Calculated properties

According to DD-r²SCANH with spin-orbit coupling, monoclinic YSc₂Se₃Cl₃ in No. 13 has a calculated band gap of 3.1 eV.